First-principles data

At the HSE06 hybrid DFT level, H3 La2 N1 in C2/m, #12 shows a calculated least direct gap of 2.66 eV and a calculated band gap with spin-orbit coupling of 2.39 eV.
According to HSE06 hybrid DFT, barium carbodiimide (BaCN₂) in R3̄c, #167 has a calculated least direct gap of 3.28 eV and a calculated band gap with spin-orbit coupling of 3.28 eV.
According to HSE06 hybrid DFT, Ce1 O6 Rb2 Te1 in Fm3̄m, #225 has a calculated least direct gap of 3.29 eV, a calculated band gap with spin-orbit coupling of 3.07 eV and a calculated least direct gap with spin-orbit coupling of 3.18 eV.
According to HSE06 hybrid DFT, Ca1 O8 P2 Sn1 Sr1 in P2₁/m, #11 has a calculated least direct gap of 5.60 eV, a calculated band gap with spin-orbit coupling of 5.58 eV and a calculated least direct gap with spin-orbit coupling of 5.58 eV.
According to HSE06 hybrid DFT, Ca1 Cl8 Na2 Np1 in P2/m, #10 has a calculated least direct gap of 3.10 eV.
According to HSE06 hybrid DFT, Cu3 O11 V2 in C2/m, #12 has a calculated least direct gap of 1.52 eV.
According to HSE06 hybrid DFT, C₉H₁₂O₄ in P1̄, #2 has a calculated least direct gap of 4.74 eV and a calculated band gap with spin-orbit coupling of 4.67 eV.
According to HSE06 hybrid DFT, Ag2 Br6 U1 in R3̄, #148 has a calculated least direct gap of 2.82 eV.
According to HSE06 hybrid DFT, C18H13FO2 in P21 has a calculated least direct gap of 2.84 eV and a calculated band gap with spin-orbit coupling of 2.84 eV.
At the HSE06 hybrid DFT level, dysprosium orthogallate (DyGaO₃) in Pnma, #62 (remark: 4f levels left out) shows a calculated least direct gap of 5.80 eV.
At the HSE06 hybrid DFT level, Ba4SiSeI2 in P2/m shows a calculated least direct gap of 0.33 eV, a calculated band gap with spin-orbit coupling of 0.33 eV and a calculated least direct gap with spin-orbit coupling of 0.33 eV.
As measured, Na2La2Ti3O10 (I4/mmm) has a band gap of 3.5 eV (powder). At the GW (G0W0 from r2SCAN) level, Ruddlesden–Popper Na₂La₂Ti₃O₁₀ shows a calculated least direct gap of 4.31 eV, a quasiparticle weight at valence top of 0.75, a quasiparticle weight at conduction bottom of 0.76, a calculated band gap with spin-orbit coupling of 4.12 eV and a calculated least direct gap with spin-orbit coupling of 4.27 eV.